At the r2SCAN level, CePaAsN2 [I4mm, no. 107] shows an effective mass of electrons of 16.00 m_0.
According to r2SCAN+rVV10, C12H8P8 [P-1, no. 2] has an effective mass of electrons of 1.50 m_0.
According to r2SCAN, SrNbO2N [P4mm, no. 99] has an effective mass of electrons of 0.62 m_0.
According to r2SCAN+rVV10, NH4Be2(BO3)F2 [R3, no. 146] has an effective mass of electrons of 0.58 m_0.
At the r2SCAN level, francium beryllium sulfide (Fr2Be3S4) [Ibam, no. 72] shows an effective mass of electrons of 0.48 m_0.
At the r2SCAN level, Li2CePN [I4/mcm, no. 140] shows an effective mass of electrons of 0.71 m_0.
At the r2SCAN+U level, bismuth chromium oxide (Bi3CrO7) [C2221, no. 20] shows an effective mass of electrons of 1.50 m_0.
At the r2SCAN+U+rVV10 level, TiBr2F [Immm] shows an effective mass of electrons of 2.80 m_0.
According to r2SCAN+rVV10, C18H14ClF3O2 [P21, no. 4] has an effective mass of electrons of 2.80 m_0.
At the r2SCAN level, europium magnesium fluoride (EuMgF4) [Cmcm, no. 63] shows an effective mass of electrons of 0.57 m_0.
At the r2SCAN+rVV10 level, C5H15NO6P2 [P-1, no. 2] shows an effective mass of electrons of 0.81 m_0.
According to r2SCAN+rVV10, Na2HgSe2 [I4/mmm] has an effective mass of electrons of 0.31 m_0.
At the r2SCAN level, BaScBSe4 [P21/m, no. 11] shows an effective mass of electrons of 1.30 m_0.
According to r2SCAN+rVV10, C20H24Mo2N2O8 [P-1, no. 2] has an effective mass of electrons of 3.30 m_0.
At the r2SCAN+rVV10 level, rubidium yttrium scandium sulfide (Rb3Y2ScS6) [C2/m, no. 12] shows an effective mass of electrons of 0.64 m_0.
At the r2SCAN+rVV10 level, C3H8ON2 [Fdd2, no. 43] shows an effective mass of electrons of 0.94 m_0.
According to r2SCAN, CrSn3(PO4)6 [R3] has an effective mass of electrons of 42.00 m_0.
At the r2SCAN level, Ag2GeS3 [Cc, no. 9] shows an effective mass of electrons of 0.18 m_0.
At the r2SCAN level, barium zinc chromium oxide (BaZnCr2O8) [R-3, no. 148] shows an effective mass of electrons of 6.10 m_0.
According to r2SCAN+rVV10, NaLuP2Se6 [P-31c, no. 163] has an effective mass of electrons of 1.40 m_0.
At the r2SCAN level, BaTe3O7 [P21/c, no. 14] shows an effective mass of electrons of 2.70 m_0.
According to r2SCAN+U+rVV10, potassium titanium chloride (K3TiCl6) [P21/c, no. 14] has an effective mass of electrons of 13.00 m_0.
At the r2SCAN level, lithium barium neptunium oxide (LiBa4Np3O12) [Im-3m, no. 229] shows an effective mass of electrons of 31.00 m_0.
At the r2SCAN level, ErPN2 [P21/m] shows an effective mass of electrons of 0.31 m_0.